Q: What does r2SCAN ΔSCF give for a Zr-on-In substitution (Zr_In) in zinc blende indium phosphide (F4̄3m) (charge +1, atom: P with 1 Zr at 2.53 Å and 3 In at 2.60 Å, 2.5 Å from the defect) (remark: such values missed their lab check, which had only other elements; one k-point can split like atoms by about 0.3 eV)?
A: The P 2p core-level shift (CLS) referenced to the ideal bulk crystal is 0.20 eV, the P 2p BE shift due to initial-state effects, relative to the perfect lattice is 0.13 eV and the final-state term of the P 2p CLS (referenced to the defect-free bulk) is 0.07 eV.

Task: estimate the r2SCAN ΔSCF result for a P–P defect pair (P_Si–P_C) in 4H-silicon carbide (4H polytype, charge 0, on the C site with 4 Si at 1.88 to 1.90 Å and the Si site with 4 C at 1.88 to 1.89 Å, atom: P with 3 C at 1.81 to 1.82 Å, 1 P at 2.40 Å and 3 Si at 2.54 to 2.55 Å, part of the defect) (remark: such values missed their lab check, which had only other elements).
Answer: P 2p core-level binding energy shift relative to substitutional P on the Si site in charge state +1 -2.04 eV, P 2p BE shift due to initial-state effects, relative to the P-on-Si defect at q = +1 -1.68 eV and final-state screening term in ΔE_B(P 2p) relative to P_Si(q = +1) -0.36 eV